DFT results

When the elementary step Al(CH₃)₂Cl* + * → Al(CH₃)Cl* + CH₃* on Rh(100) is calculated with harmonic transition-state theory on r²SCAN+rVV10//rev-vdW-DF2 (remark: the same calculation in rev-vdW-DF2 missed its lab check on barriers; it probably has a faster way to split; the saddle is mainly another motion than the bond's breaking), the base-10 logarithm of the forward reaction rate constant in s⁻¹ at 200 °C is 12.2, the base-10 logarithm of the forward reaction rate constant in s⁻¹ at 300 °C is 12.3, the base-10 logarithm of the forward reaction rate constant in s⁻¹ at 400 °C is 12.3, the lg(k_rev/s⁻¹) at 300 °C, site-normalised, unit coverages is 8.8 and the reactive sticking coefficient at 300 °C (log10) is 0.0.

When the reaction CO* → C* + O* on Ir(100) is calculated with harmonic transition-state theory on rev-vdW-DF2 (remark: this method missed its lab check on barriers), the base-10 logarithm of the forward reaction rate constant in s⁻¹ at 200 °C is -10.3, the base-10 logarithm of the forward reaction rate constant in s⁻¹ at 300 °C is -6.5, the base-10 logarithm of the forward reaction rate constant in s⁻¹ at 400 °C is -3.8, the lg(k_rev/s⁻¹) at 300 °C, site-normalised, unit coverages is 0.2 and the reactive sticking coefficient at 300 °C (log10) is -3.0.

We ran harmonic transition-state theory on optB88-vdW//rev-vdW-DF2 on the elementary step SiH(CH₃)₃* → Si(CH₃)₃* + H* on CH₃-covered Ru(0001) with 5.9 preadsorbed CH₃ per nm² (lateral cell area: 1.02 nm²) (remark: the same calculation in rev-vdW-DF2 missed its lab check on clean surfaces' barriers; an adsorbed state may be short-lived; may be too fast, as any rise to the separated fragments isn't counted) and found that its base-10 logarithm of the forward reaction rate constant in s⁻¹ at 200 °C is 7.8, its base-10 logarithm of the forward reaction rate constant in s⁻¹ at 300 °C is 8.4 and its base-10 logarithm of the forward reaction rate constant in s⁻¹ at 400 °C is 8.8.